crystal & system & theory & remark & result \\
\hline
hydroxylated monoclinic HfO2(-111), with 2.3 terminal OH and 2.3 bridging OH per nm² & C atom (bonded to 2 C and 2 Co) of intact adsorbed dicobalt hexacarbonyl tert-butylacetylene, coverage 0.76 per nm² & r2SCAN on r2SCAN+rVV10 geometries & - & Bader charge of C (ground state) -0.17 e \\
clean a-Al$_2$O$_3$ slab & C atom (in C5H7O2; bonded to 3 H and C; one of 2 alike) of reacted acetylacetone (enol) (split into C5H7O2 (on Al) and H (on O)), at a coverage of 0.90/nm² & r2SCAN on r2SCAN+rVV10 geometries & one small patch, and a learned potential made the glass; other products may be lower & Bader charge of C (ground state) 0.00 e; Bader charge of C (with the core hole, counting its charge) -1.15 e; adsorbate's gain of Bader electrons with the core hole (which overstates the charge transfer) 0.07; range of the initial-state C 1s shifts over the like atoms (highest less lowest) 0.08 eV \\
TMS-functionalized α-cristobalite SiO$_2$(101) with 2.4 O-TMS and 2.4 OH per nm² & C atom (in C10H10Ni; bonded to H and 2 C, and to Si of the surface) of reacted NiCp2 (turned into C11H13Ni (with CH3 from the slab, on Si)), at a coverage of 0.61/nm² & r2SCAN on r2SCAN+rVV10 geometries & one of several forms of this termination; other products may be lower & Bader charge of C (ground state) -0.66 e; Bader charge of C (with the core hole, counting its charge) -1.32 e; adsorbate's gain of Bader electrons with the core hole (which overstates the charge transfer) 0.33 \\